{"compound": "O vacancy near the Si(001)/SiO2 boundary (model no. 2)", "system": "1.4 Å into the amorphous SiO2 from interface 1, total charge 0, reaction: Si-Si + H2O → Si-OH + H-Si", "method": "RPBE + transition-state theory with a kT/h prefactor", "remark": "one path at one site in one model; the reactants have a lower arrangement; not checked against measurements", "lg(kf/s⁻¹), ZPE-corrected, at 125 °C": -2.4, "lg(kf/s⁻¹), ZPE-corrected, at 400 °C": 4.1}
{"compound": "gaseous TiF(NMe2)", "system": "name: (dimethylamido)fluorotitanium", "method": "ωB97M-V//ωB97X-D3(BJ)", "Ti 4s character of the excess-electron orbital in the relaxed anion [%]": 61, "Ti 3d character of the excess-electron orbital in the relaxed anion [%]": 25, "proportion of the added electron's orbital lying outside the occupied shells of the free atoms at the optimized anion geometry [%]": 12, "r.m.s. radius of the attached electron's orbital in the geometry-optimised anion [Å]": 2.5}
{"compound": "dissociative electron attachment to gas-phase SiFCl2 yielding Cl⁻ and SiFCl", "method": "B2GP-PLYP-D3(BJ)//ωB97X-D3(BJ)", "remark": "not checked against measurements", "reaction threshold energy from thermochemistry at 0 K [eV]": -0.76}
{"compound": "a 4-atom Al cluster on a free monolayer of MoS2, with one top S in 16 missing", "system": "lowest form found, unreacted with the surface", "method": "DFT (PBEsol)", "remark": "the same calculation in r2SCAN+rVV10 missed its lab check", "formation energy per atom relative to the bulk metal [eV]": 0.69, "Eb/n relative to isolated gas-phase atoms (positive = bound) [eV]": 3.12}
{"compound": "amorphous ZrO2 on amorphous Al2O3", "system": "O atom (bonded to 2 Al at 1.73 to 1.76 Å with an angle of 115°; 3.3 Å from the defect's centre; 4.7 Å into the amorphous Al2O3 from the interface) at an O vacancy (charge 0; 5.2 Å into the amorphous Al2O3 from the interface) in a stack", "method": "r²SCAN ΔSCF on HSE06 geometries", "remark": "atoms' shifts narrowly missed their lab check; one small model of the interface", "O 1s binding energy shift with respect to the same atom without the defect [eV]": -0.05}
{"compound": "Gd-doped, O-deficient tetragonal ZrO2 (P42/nmc) with Gd on 12.5% of cation sites and compensating vacancies on 3.12% of O sites", "system": "-2% biaxial strain relative to the polar phase's (001) plane, lowest-energy orientation for this phase, one Zr28Gd4O62 SQS cell", "method": "r²SCAN+rVV10", "remark": "this method missed its lab check", "εr^S (static, mean)": 34.3, "through-thickness static dielectric constant κ at constant strain, for a film with its fourfold axis along the normal": 25.6, "lowest principal low-frequency permittivity at constant strain, electronic plus ionic": 25.5, "second-largest principal static permittivity at constant strain": 35.3, "largest principal static dielectric constant at fixed strain": 42.3}
{"compound": "tetragonal BaZn2Sn2", "space_group": "P4/nmm, #129", "system": "DFT-r2SCAN optimised crystal structure", "method": "r²SCAN + Boltzmann transport with a constant mean free path", "remark": "not checked against measurements", "three-axis-averaged transverse orbital Δρ/ρ(0) at Bℓ = 100 T nm (ℓ the mean free path) [%]": 4.7, "three-axis-averaged transverse orbital Δρ/ρ(0) at Bℓ = 1000 T nm (ℓ the mean free path) [%]": 110, "ordinary (orbital) longitudinal magnetoresistance averaged over three axes at a field–mean-free-path product of 100 T nm [%]": 2.4, "ordinary (orbital) longitudinal magnetoresistance averaged over three axes at a field–mean-free-path product of 1000 T nm [%]": 19}
{"compound": "vacuum-separated Hf0.5Zr0.5O2 (-111) slab containing 6 cation layers and constructed from the monoclinic structure (space group P21/c)", "system": "Hf and Zr in alternate planes, bare, doped with 2 N for O and 1 O vacancy per 44 Å² cell, dopants in the second cation layer", "method": "PBEsol on r²SCAN+rVV10 geometries", "remark": "the same calculation in r2SCAN+rVV10 missed its lab check; includes a move of the O vacancy to the surface", "E_seg relative to the film center (negative favors segregation) [eV per N]": -0.436}